formula	symmetry	system	functional	remark	result
TiTa2	I4/mmm	(110) surface, 9.3 Å film	r²SCAN	-	electronic density of states near the Fermi level (within about 0.2 eV) 1.395 states/eV per atom
(100)-oriented tetragonal BaSr$_{3}$Pd surface	I4mm, No. 107	9.1-Å-thick slab	r²SCAN+SOC	-	electronic density of states near the Fermi level (within about 0.2 eV) 0.695 states/eV per atom
(11$\bar{2}$0)-oriented hexagonal Nb$_{4}$AlGeC$_{2}$ surface	P$\bar{6}$m2, No. 187	7.9-Å-thick slab	vdW-DF3-opt2	-	electronic density of states near the Fermi level (within about 0.2 eV) 0.637 states/eV per atom
(110)-oriented tetragonal Hf$_{4}$VC$_{5}$ surface	I4/mmm, No. 139	9.1-Å-thick slab	rev-vdW-DF2	-	electronic density of states near the Fermi level (within about 0.2 eV) 0.246 states/eV per atom
(110)-oriented monoclinic Ba$_{8}$Pt$_{3}$Pd$_{2}$ surface	C2/m, No. 12	7.6-Å-thick slab	HISS	-	electronic density of states near the Fermi level (within about 0.2 eV) 0.539 states/eV per atom
BaIr	P63/mmc	-	PBEsol	-	electronic density of states near the Fermi level (within about 0.2 eV) 1.405 states/eV per atom
(10$\bar{1}$0)-oriented trigonal Ta$_{5}$Mo surface	P$\bar{3}$m1, No. 164	15.9-Å-thick slab	PBEsol	-	electronic density of states near the Fermi level (within about 0.2 eV) 1.175 states/eV per atom
(10$\bar{1}$0)-oriented hexagonal Mg$_{3}$NiIn$_{3}$Ge$_{2}$ surface	P$\bar{6}$2m, No. 189	6.3-Å-thick slab	LDA	-	electronic density of states near the Fermi level (within about 0.2 eV) 0.499 states/eV per atom
(100)-oriented monoclinic Ti$_{3}$InN surface	C2/m, No. 12	8.9-Å-thick slab	r²SCAN	-	electronic density of states near the Fermi level (within about 0.2 eV) 0.890 states/eV per atom
(110)-oriented tetragonal TaNbW$_{2}$ surface	P4/mmm, No. 123	11.3-Å-thick slab	HSE06	-	electronic density of states near the Fermi level (within about 0.2 eV) 0.657 states/eV per atom
CaIn$_{2}$Ir$_{4}$Ge$_{4}$	-	(001) thin film, ca. 13 Å thick, in the ordered crystal's own setting	HSE06	-	electronic density of states near the Fermi level (within about 0.2 eV) 0.343 states/eV per atom
(110)-oriented cubic MgAg$_{2}$Zn surface	Fm$\bar{3}$m, No. 225	11.3-Å-thick slab	PBEsol	-	electronic density of states near the Fermi level (within about 0.2 eV) 0.381 states/eV per atom
Heusler ScPd$_{2}$Pb	-	-	HSE06	-	electronic density of states near the Fermi level (within about 0.2 eV) 0.367 states/eV per atom; average v$_{F}$ 7.069 10⁵ m/s
(101)-oriented tetragonal TiTa$_{4}$Nb$_{5}$ surface	P4/mmm, No. 123	9.6-Å-thick slab	r²SCAN	doubtful	electronic density of states near the Fermi level (within about 0.2 eV) 1.140 states/eV per atom
CaRhSn2	-	(001) film, about 15 Å thick, with Pb for the outermost Sn	rVV10	-	electronic density of states near the Fermi level (within about 0.2 eV) 0.511 states/eV per atom
(010)-oriented orthorhombic Co$_{5}$PdNi$_{6}$ surface	Cmmm, No. 65	5.2-Å-thick slab	r²SCAN	-	electronic density of states near the Fermi level (within about 0.2 eV) 0.963 states/eV per atom; spin polarisation near the Fermi level -70.64 %; largest atomic spin magnetic moment 2.172 Bohr magnetons